| formula | space group | system | theory | remark | result |
|---|---|---|---|---|---|
| ordered Ga₀.₁₂₅Al₀.₈₇₅N | No. 8 | Co-for-Ga substitution, atomically ordered alloy | r2SCAN with HSE06 band edges | this method missed its lab check | most positive stable charge state 2 e; lower end of the stable charge-state range -1 e |
| amorphous In-Ga-Zn oxide (In:Ga:Zn = 3:1:1) | - | O atom (bonded to 2 In and 1 Zn; 3.70 Å from the defect) at interstitial H (charge -1; as H on metal; nearest metals In at 1.9 Å, In at 2.0 Å, In at 2.7 Å, Zn at 2.9 Å and In at 3.2 Å) | DFT (r2SCAN) | not checked against measurements; a learned potential made the glass; usually not the lowest form at this charge; includes a lasting rearrangement of the glass; without the cell's charged background, about 0.2 eV higher per unit of positive charge; with the core hole its sign may differ | initial-state O 1s core-level shift (CLS) from the mean O binding energy in the defect-free film -0.29 eV; initial-state contribution to the O 1s binding energy shift, referenced to the same atom with no defect present -0.12 eV |
| gaseous MoO(CH3O)Cl2 | - | - | ωB97M-V//ωB97X-D3(BJ) | - | ground-state multiplicity 2 |
| gas-phase reaction NbF4(NH2) → NbF4 + NH2 | - | - | a collision-limit estimate on r2SCAN-D4//PBE0-D3(BJ) | not checked against measurements | upper-limit estimate of log10(k∞ / s⁻¹) at T = 200 °C -19.5; upper-limit estimate of log10(k∞ / s⁻¹) at T = 300 °C -12.9; upper-limit estimate of log10(k∞ / s⁻¹) at T = 400 °C -8.2 |
| MoS₂ nanosheet one layer thick, carrying 2.9 O adatoms per square nanometre | - | reaction H2O(g) → O(surface) + H2(g), lateral cell area of 1.40 nm² | r2SCAN+rVV10 | not checked against measurements; this coverage is unstable against its neighbours, or a lower structure was missed | avg. reaction energy, zero to current coverage 1.96 eV |
| regular homopolar Si-Si bond near the SiO₂/Si(001) interface | - | 0.2 Å into the amorphous SiO2 from interface 2, total charge +1, reaction: Si-H-Si → Si-Si + H on a nearby anion | DFT (r2SCAN) | one path at one site in one model; the products have a lower arrangement; not checked against measurements | activation energy for the reverse reaction, Ea,r 1.11 eV; EFS − EIS 0.48 eV |
| the reaction Rh(cyclo[C(CH2)CHCHCHCH])(chd)* → Rh(chd)* + cyclo[C(CH2)CHCHCHCH]* on Rh(211) | - | chd: 1,3-cyclohexadiene | optB88-vdW//rev-vdW-DF2 | the same calculation in rev-vdW-DF2 missed its lab check; a bond is so stretched that an adsorbate may be little more than its pieces; no saddle, as the path falls straight to the products | barrier along the proposed path, relative to the adsorbed reactant 0.08 eV |
| CH₃C(CH₂)O* + O* → CH₃C(CH)O* + OH* step on the (0001) surface of Ru | - | - | harmonic transition-state theory on r2SCAN+rVV10//rev-vdW-DF2 | the same calculation in rev-vdW-DF2 missed its lab check on barriers | log10 of the forward rate constant in site⁻¹ s⁻¹ at 200 °C and unit coverages 0.1; log10 of the forward rate constant in site⁻¹ s⁻¹ at 300 °C and unit coverages 2.6; log10 of the forward rate constant in site⁻¹ s⁻¹ at 400 °C and unit coverages 4.3; common logarithm of the rate constant of the back reaction in s⁻¹ per site, at 300 °C and unit coverages 5.4 |
| amorphous Si3N4 with 4.3 NH2 and 4.3 NH per nm² | - | reaction [C2H3O2]* + Ru(cymene)(chd) → [C2H3O2]Ru(cymene)* + chd (Ru(cymene)(chd) = (1,3-cyclohexadiene)(p-cymene)ruthenium) at a full inhibitor layer of acetic acid (bound by AcOH + NH2* → C2H3O2* + NH3; 4.3 per nm²), 1.16 nm² cell | HSE06-D3(BJ)//r2SCAN+rVV10 | not checked against measurements; its edge-sharing tetrahedra may be unusually reactive; one patch of a glass that a learned potential made; the slab has a lower form | reaction energy to the fully separated products, referenced to the separated reactants 2.53 eV |
| gaseous CoCp(C2H4) | - | name: (cyclopentadienyl)(ethylene)cobalt | ωB97M-V//ωB97X-D3(BJ) | not checked against measurements; spin-contaminated | EA_v 0.08 eV |
| wurtzite AlN | P63mc | B on Al's site next to Mg on Al's site, in its lowest form at each charge | hybrid DFT (HSE06) | not checked against measurements | thermodynamic transition level ε(+1/0) relative to the valence band maximum at a hydrostatic volumetric strain of -1.5% 0.214 eV; thermodynamic transition level ε(+1/0) relative to the valence band maximum at a hydrostatic volumetric strain of +1.5% 0.255 eV; (+1/0) charge transition level above the VBM at -2% biaxial strain in the (001) plane 0.280 eV; (+1/0) charge transition level above the VBM at +2% biaxial strain in the (001) plane 0.166 eV; Fermi level above EV at which the stable charge state changes between +1 and 0, for the lowest-energy defect orientation at -1% strain under uniaxial stress along [100] 0.246 eV; Fermi level above EV at which the stable charge state changes between +1 and 0, for the lowest-energy defect orientation at +1% strain under uniaxial stress along [100] 0.220 eV |
| the gas-phase reaction SbCl3(NH3) → SbCl3 + NH3 | - | - | a collision-limit estimate on ωB97M-V//PBE0-D3(BJ) | not checked against measurements; at the collision or kT/h limit | upper-limit estimate of log10(k∞ / s⁻¹) at T = 400 °C 13.1 |